When the product complex of the gas-phase ligand exchange Mo(CH2CHCH2)Cp(CO)2 + AlH3 → MoHCp(CO)2 + AlH2(CH2CHCH2) (multiplicity: singlet) is calculated with PBE0-D3(BJ)//ωB97X-D3(BJ) (remark: not checked against measurements), the enthalpy at 298 K relative to the separated reactants is -112.9 kJ/mol.

We ran PBE0-D3(BJ)//ωB97X-D3(BJ) on the prereaction adduct in the vapor-phase silylation ScCl3 + SiHCl3 → Sc(SiCl3)Cl2 + HCl (multiplicity: singlet) (remark: not checked against measurements) and found that its enthalpy at 298 K relative to the separated reactants is -59.1 kJ/mol.

When the product complex for the gas-phase ligand-exchange reaction RhCl(CO)2 + Zn(C2H5)2 → Rh(C2H5)(CO)2 + Zn(C2H5)Cl (multiplicity: singlet) is calculated with PW6B95-D3(BJ)//ωB97X-D3(BJ) (remark: not checked against measurements), the enthalpy at 298 K relative to the separated reactants is -162.4 kJ/mol.

When the reactant complex of the gas-phase reaction HfCpCl3 + SiF(OSiH3)3 → HfCpCl2F + SiCl(OSiH3)3 (singlet; second reactant: a molecular model of a fluoride; surface modeled: silica) is calculated with PBE0-D3(BJ)//ωB97X-D3(BJ) (remark: not checked against measurements), the enthalpy at 298 K relative to the separated reactants is -23.2 kJ/mol.

When the reactant complex of the gas-phase silylation ScBr3 + Si2H6 → Sc(SiH3)Br2 + SiH3Br (singlet) is calculated with PW6B95-D3(BJ)//ωB97X-D3(BJ) (remark: not checked against measurements), the enthalpy at 298 K relative to the separated reactants is -53.9 kJ/mol.

We ran PBE0-D3(BJ)//ωB97X-D3(BJ) on the product complex of the gas-phase abstraction CoCl2 + SiH3 → CoCl + SiH3Cl (triplet) (remark: not checked against measurements) and found that its enthalpy at 298 K relative to the separated reactants is -167.8 kJ/mol.

When the reactant complex of the gas-phase abstraction Ti(N(CH3)2)4 + OH → Ti(CH3NCH2)(N(CH3)2)3 + H2O (doublet state) is calculated with ωB97M-V//ωB97X-D3(BJ) (remark: not checked against measurements), the enthalpy at 298 K relative to the separated reactants is -200.9 kJ/mol.

When an intermediate of the gas-phase ligand exchange Ru(Me-amd)2(CO)2 + AlH3 → RuH(Me-amd)(CO)2 + AlH2(Me-amd) (singlet, with both the old and the new bonds; Me-amd: N,N'-dimethylacetamidinate) is calculated with ωB97M-V//ωB97X-D3(BJ) (remark: not checked against measurements), the enthalpy at 298 K relative to the separated reactants is -222.4 kJ/mol.

When the post-reaction complex of the abstraction MoO2F2 + SiH3 → MoO2F + SiH3F in the gas phase (doublet state) is calculated with r2SCAN-D4//ωB97X-D3(BJ) (remark: not checked against measurements), the enthalpy at 298 K relative to the separated reactants is -87.2 kJ/mol.

When the product complex of the gas-phase reaction RuCp2 + SiH(OSiH3)3 → RuHCp + Si(OSiH3)3(cyclo[CHCHCHCHCH]) (singlet; second reactant: a molecular model of a hydride; surface modeled: silica) is calculated with r2SCAN-D4//ωB97X-D3(BJ) (remark: not checked against measurements), the enthalpy at 298 K relative to the separated reactants is 42.4 kJ/mol.

We ran r2SCAN-D4//ωB97X-D3(BJ) on the reactant-side complex on the gas-phase pathway from HfI4 + cyclo[OSiH2OSiH2OSiH2] to Hf(OSiH2OSiH2OSiH2I)I3 (singlet; second reactant: a molecular model of a siloxane ring of three Si; surface modeled: silica) (remark: not checked against measurements) and found that its enthalpy at 298 K relative to the separated reactants is -17.9 kJ/mol.

We ran r2SCAN-D4//ωB97X-D3(BJ) on the product adduct of CH3OH and Si(OSiH3)3(SCH2CH3) resulting from the gas-phase reaction between CH3CH2SH and Si(OCH3)(OSiH3)3 (singlet; second reactant: a molecular model of a methoxy group; surface modeled: silica) (remark: not checked against measurements) and found that its enthalpy at 298 K relative to the separated reactants is 27.4 kJ/mol.